{"formula": "Ca2GeTe4", "sg": "Pnma", "xc": "r²SCAN+rVV10", "hole effective mass along [100] [m0]": 0.67, "hole effective mass along the b axis [m0]": 0.70, "hole effective mass along the c axis [m0]": 1.8}
{"formula": "β1-K₂ThF₆", "xc": "DFT (r2SCAN)", "in-plane (ab) hole effective mass [m0]": 18, "hole effective mass along the c axis [m0]": 4.1}
{"formula": "tetragonal Rb₂Sc₂As₂O", "sg": "I4/mmm, tetragonal", "xc": "r²SCAN+rVV10", "in-plane (ab) hole effective mass [m0]": 1.0, "hole effective mass along the c axis [m0]": 2.8}
{"formula": "tetragonal TlBa₂Cr₂F₁₁", "sg": "I4/mmm, tetragonal", "xc": "r²SCAN+U", "in-plane (ab) hole effective mass [m0]": 30}
{"formula": "rhombohedral TlErSe₂", "sg": "R3̄m, rhombohedral", "xc": "r²SCAN+rVV10", "in-plane (ab) hole effective mass [m0]": 0.47, "hole effective mass along the c axis [m0]": 0.15}
{"formula": "triclinic CsWH₂Cl₈", "sg": "P1̄, triclinic", "xc": "r²SCAN+U+rVV10", "m* of holes at 10° from the c-axis [m0]": 5.8, "hole effective mass at 9° from the normal to the ac plane [m0]": 21, "hole eff. mass (9° from bc-plane normal) [m0]": 37}
{"formula": "rhombohedral CoSc₂TiO₆", "sg": "R3, rhombohedral", "xc": "r²SCAN+U", "in-plane (ab) hole effective mass [m0]": 18, "hole effective mass along the c axis [m0]": 28}
{"formula": "Sr4MnN4", "sg": "Pnma", "xc": "DFT (r2SCAN)", "hole effective mass along the c axis [m0]": 17, "hole effective mass along the b axis [m0]": 22}
{"formula": "monoclinic Na₂CoPdO₄", "sg": "P2/m, monoclinic", "xc": "r²SCAN+U", "hole effective mass along [100] [m0]": 1.2, "hole effective mass along the b axis [m0]": 2.1, "mh* (⊥ ab plane) [m0]": 24}
{"formula": "monoclinic La₂MgTiO₆", "sg": "P2₁/c, monoclinic", "xc": "DFT (r2SCAN)", "hole effective mass along the b axis [m0]": 1.2, "m* of holes at 3° from the normal to (001) [m0]": 2.9, "hole effective mass at 3 degrees from the crystallographic a direction [m0]": 8.0}
{"formula": "tetragonal LiAgIn₂S₄", "sg": "I4̄, tetragonal", "xc": "DFT (r2SCAN)", "in-plane (ab) hole effective mass [m0]": 1.3, "hole effective mass along the c axis [m0]": 1.5}
{"formula": "tetragonal RbTlSnBr₄", "sg": "I4mm, tetragonal", "xc": "r²SCAN+rVV10", "in-plane (ab) hole effective mass [m0]": 0.10}